{"compound": "intermetallic SrMg6Al2", "space_group": "P4/mmm", "method": "MACE-MPA-0 (machine-learned potential)", "bulk modulus [GPa]": 37}
{"compound": "MgInAlSe4", "space_group": "I-4", "system": "Si substituting for Al, 1 in 8", "method": "r2SCAN", "substitutional energy [eV]": 2.90}
{"compound": "La2BiTe (lanthanum bismuth telluride)", "space_group": "I41/amd", "system": "neutral bismuth antisite on the tellurium site (Bi_Te), 32-atom cell", "method": "HISS", "density of states within about 0.4 eV of the Fermi energy [states/eV per atom]": 0.343}
{"compound": "Pb3SSe2", "space_group": "P-1", "system": "substitutional phosphorus on the selenium site (P_Se) (site 1 of 2), 1 in 8", "method": "r2SCAN", "a-axis length [Å]": 4.280, "b [Å]": 7.417, "unit cell dimension c [Å]": 11.40, "average distance from the impurity site to the 6 nearest atoms [Å]": 2.923, "change in cell volume per atom [%]": -1.969}